F<sub>2</sub>/a-HfO<sub>2</sub> (6.7 F nm⁻²), coverage 0.84 per nm², intact | r²SCAN+rVV10 (remark: partly dissociated, with a bond stretched by over 18%; one small patch, and a learned potential made the glass; the surface is metastable, as it has a lower form; at best metastable, as a reacted form is lower in r2SCAN+rVV10) | minimum F-Hf distance between adsorbate F and surface Hf 2.25 Å | largest F-F bond length change upon adsorption 0.256 Å